Within r2SCAN+rVV10//rev-vdW-DF2, the reaction RuH2(PF3)2* → RuH(PF3)2* + H* on Ru/Si-terminated CsCl-type RuSi(110) (remark: the same calculation in rev-vdW-DF2 missed its lab check) is found to have an activation energy from the adsorbed reactant of 0.40 eV.
Within DFT-HSE06, interstitial N in BN (F-43m) (charge +1, spin 1, about D2d symmetry, nucleus: B with 4 N at 1.49 to 1.57 Å, 1.49 Å from the atom with the most spin, mean of 4 alike) (remark: in a test radical the isotropic part was over 25% off the all-electron value) is found to have an isotropic hyperfine parameter a for ¹¹B of 8.44 MHz and an A_dip(¹¹B) (A∥ = A_iso + 2A_dip) of 4.39 MHz.
A surface Cu atom (bonded to H and 9 Cu, and to Si of the adsorbate; 0.1 Å above the adsorbate-free surface's top heavy atom) beside reacted SiH3(NiPr2) (split into C6H16NSi (on Cu) and H (on Cu)) on bare Cu(111) slab (surface coverage 1.14 nm⁻²) was studied in r2SCAN+rVV10 (remark: other products may be lower), where its r(Cu-H) equals 1.68 Å, its shortest Cu–Cu bond equals 2.51 Å, its max. Cu-Cu bond distance equals 2.59 Å and its surface–adsorbate Cu–Si bond length equals 2.36 Å.
parallel bilayer MoS2 on the sliding pathway with initial state AbA BcB and final state AbA CaC (ε_biaxial = -1%, registry given bottom first, anions in caps) was studied in rev-vdW-DF2 (remark: not checked against measurements), where its lattice constant (fixed at the monolayer value under this strain) equals 3.132 Å, its change in electrostatic potential difference across the slab (vacuum above minus vacuum below) equals 118.5 mV, its switchable 2D polarisation (half the magnitude of the change in vertical dipole per unit area) equals 0.525 pC/m, its 2D elastic tensor component C11 of one layer equals 148.4 N/m and its 2D elastic tensor component C12 of one layer equals 34.1 N/m.